First-principles data

La3NOSeS (space group Cm)
functional: SevenNet-0 (machine-learned potential)
shear modulus (Hill average): 25.42 GPa
Young's modulus (Hill average): 64.06 GPa
highest zone-centre vibration of the computed cell: 469.2 cm⁻¹
energy of mixing from La3NOS2 and La3NOSe2 in the C2/m structure: 4.149 meV/atom
Poisson's ratio (Hill average): 0.260
longitudinal speed of sound in a polycrystal: 3.734 km/s